Computed values

compound	symmetry	system	method	mean N 1s core-electron binding energy (CEBE) neglecting final-state effects [eV]	maximum N 1s BE difference between sites (initial-state estimate) [eV]
rhombohedral zinc scandium nitride (ZnSc9N10)	R3m	element: N	r²SCAN, initial state alone	394.43	0.50